wurtzite GaN (space group P63mc), Ga on N's site, charge 0, spin 1, about C3v symmetry, nucleus: Ga with 3 N at 1.92 to 1.94 Å and 1 Ga at 2.30 Å, 2.3 Å from the atom with the most spin, mean of 3 alike
functional: HSE06
remark: the isotropic part lacks core polarization
⁶⁹Ga principal hyperfine coupling constant (smallest in magnitude): 224 MHz
middle principal value of A(⁶⁹Ga) by magnitude: 224 MHz
⁶⁹Ga principal hyperfine coupling constant (largest in magnitude): 329 MHz